- Nb2SiS10 (space group P21212): r2SCAN+rVV10 theoretical monolayer bandgap E_g 0.57 eV, theoretical monolayer direct band gap 0.60 eV
- cubic niobium(III) nitride, (331) surface, Nb-terminated, with N beneath and, on the other side, N-terminated, with Nb beneath: r²SCAN average surface formation energy 2.07 J m-2, average isotropic surface stress (positive = tensile) 0.5 N/m
- Th2S5 (space group Pbcn, #60), Se at the S position, Wyckoff position 8d at (0.1, 0.4, 0.15): r2SCAN with HSE06 band edges (remark: further charges may be stable) (2+/0) defect level above the top of the valence band 0.14 eV, (2+/0) defect level below the bottom of the conduction band 2.60 eV, (0/2-) defect level above the top of the valence band 2.60 eV, (0/2-) defect level below the bottom of the conduction band 0.13 eV
- ZnMgO2 (space group R-3m, #166), Al at the Mg position, growth conditions giving the lowest defect formation energy: r2SCAN with HSE06 band edges E_form (E_F at midgap) -0.27 eV